Formula; Symmetry; Case; Method; Result
SrCa2Zn2; I4/mmm; Ni substituting for Zn, 25% Ni; HSE; density of states within about 0.4 eV of the Fermi energy 0.683 states/eV per atom
CsCo2Se2; No. 139; substitutional Te on the Se site, site fraction 1/10; HSE; "density of states within about 0.4 eV of the Fermi energy 0.123 states/eV per atom; near-EF spin polarization -16.52 %; total magnetic moment per cell 24.96 μB; maximum site-projected spin moment 2.325 μB"
Y4TeS4; No. 2; -; r²SCAN; density of states within about 0.4 eV of the Fermi energy 0.370 states/eV per atom
WPt6In; P4/mmm; neutral W-on-In antisite, 32-atom cell; MS1; density of states within about 0.4 eV of the Fermi energy 0.813 states/eV per atom
Ti2GaC; No. 160; substitutional Al on the Ga site, x_Al = 25%; WC; density of states within about 0.4 eV of the Fermi energy 0.423 states/eV per atom
NpSbTe; No. 129; neutral Np monovacancy, supercell of 24 atoms; GGA-PBEsol; "density of states within about 0.4 eV of the Fermi energy 2.081 states/eV per atom; near-EF spin polarization 86.39 %; maximum site-projected spin moment 3.509 μB"
CaPtGa6; No. 123; substitutional Co on the Pt site, site fraction 1/4; r²SCAN; density of states within about 0.4 eV of the Fermi energy 0.289 states/eV per atom
Mg2Sc2Pd5Pt7; No. 121; -; HSE; "density of states within about 0.4 eV of the Fermi energy 0.641 states/eV per atom; energy of mixing ΔE_mix (reference states: MgScPd6 and MgScPt6, both in space group P4/mmm) 8.821 meV per atom"